Calculated properties

At the r²SCAN level, Pd$_7$Te$_3$(001) surface in C2/m, No. 12 shows a surface energy of 0.62 J/m².
According to r²SCAN, La$_7$Pt$_3$(10$\bar{1}$0) surface in P6$_3$mc, No. 186 has a surface energy of 0.85 J/m².
According to r2SCAN+U, Fe$_2$MoO$_6$(130) surface in Pbcn, No. 60 has a surface energy of 0.85 J/m².
At the r²SCAN level, NiAlSi(112) surface in Ima2, No. 46 (nonmagnetic calculation) shows a surface energy of 1.47 J/m².
At the r²SCAN level, δ-WN(0001) surface shows a surface energy of 0.06 J/m².
At the r²SCAN level, PdBe$_5$(211) surface in F$\bar{4}$3m, No. 216 shows a surface energy of 2.34 J/m².
According to r2SCAN+rVV10, Sr$_3$La$_3$Bi$_2$Se$_4$(01$\bar{1}$3) surface in P$\bar{3}$m1, No. 164 has a surface energy of 0.70 J/m².
At the r2SCAN+rVV10 level, Mg$_3$HgCd$_2$Sb$_{12}$(201) surface in C2, No. 5 shows a surface energy of 0.54 J/m².
At the r²SCAN level, Li$_5$BaYCdBi$_2$Sb$_2$(11$\bar{2}$0) surface in P3m1, No. 156 shows a surface energy of 0.58 J/m².
At the r2SCAN+rVV10 level, GeSiB$_5$(201) surface in C2/m, No. 12 (remark: may be polar) shows a surface energy of 2.62 J/m².
At the r²SCAN level, the (051) surface of WRe8Ir in Amm2 shows a surface energy of 3.05 J/m².
According to r²SCAN, YTaRhIrSb2 (001) in I212121, #24 has a surface energy of 1.59 J/m².
At the r²SCAN level, Pb$_2$Ta$_2$O$_7$(130) surface in Cmc2$_1$, No. 36 shows a surface energy of 0.72 J/m².
According to r2SCAN+U, NiZr(BO$_3$)$_2$(11$\bar{2}$6) surface in R$\bar{3}$, No. 148 has a surface energy of 1.11 J/m².
According to r²SCAN, HfZr$_3$N$_4$(310) surface in Pm$\bar{3}$m, No. 221 has a surface energy of 2.12 J/m².
At the r²SCAN level, KY2BiAl2Ti2O12 (011) in P1, #1 shows a surface energy of 1.08 J/m².
According to r²SCAN, La$_4$Sn$_3$GeO$_{14}$(11$\bar{2}$0) surface in R$\bar{3}$m, No. 166 has a surface energy of 1.81 J/m².
According to r2SCAN+rVV10, Sn$_3$TeS$_5$(10$\bar{1}$0) surface in P31m, No. 157 has a surface energy of 0.50 J/m².
According to r²SCAN, the (100) surface of CsLiMoO4 in F-43m has a surface energy of 0.36 J/m².
At the r²SCAN level, Hf$_3$B$_3$N(0001) surface in R$\bar{3}$m, No. 166 shows a surface energy of 2.67 J/m².
According to r²SCAN, SiTe$_2$O$_8$(010) surface in P2$_1$, No. 4 has a surface energy of 0.86 J/m².
At the r²SCAN level, RbIrNbO$_6$(111) surface in Cm, No. 8 (remark: may be polar) shows a surface energy of 0.72 J/m².
According to r2SCAN+rVV10, Tl$_2$PdAs$_4$Se$_8$(130) surface in Cm, No. 8 has a surface energy of 0.31 J/m².
According to r2SCAN+rVV10, the (10-11) surface of LiGaGe2Si5As2 in P3m1 (remark: perhaps lowered by a distortion) has a surface energy of 1.24 J/m².